DFT results

| Compound | System | Theory | net Bader charge of the gallium atom in the ground state [e] | QTAIM charge of Ga in the presence of the core hole, including the hole's charge [e] | CLS_max − CLS_min for Ga 2p3/2 over like atoms (initial state) [eV] |
|---|---|---|---|---|---|
| hydroxylated β-Ga2O3(010), with 5.8 terminal OH and 5.8 bridging OH per nm² | surface Ga atom (bonded to 5 O; 1.9 Å below the surface's top heavy atom; one of 4 alike) | r2SCAN on r2SCAN+rVV10 geometries | 1.95 | 2.35 | 0.26 |